Computed values

formula	symmetry	theory	net magnetic moment μ [Bohr magnetons per atom]
Ni2Be3	I4/mmm, tetragonal	r²SCAN	0.00
BaAuSnGe2	I4mm, tetragonal	r²SCAN	0.00
AsClF6	P1	r2SCAN+D4	0.00
Ti2Pb2C	P63/mmc, hexagonal	GGA-PBE	0.00